r2SCAN run on Cr3Si-type Nb3Os, (110) surface finished: work function = 3.92 eV
r2SCAN run on YPt5 [P6/mmm, no. 191], (20-21) surface finished: work function = 4.64 eV